r²SCAN run on As1 Ca4 Cd2 P3 Zn2 (space group Pm, no. 6) finished: volume = 23.2 Å³/atom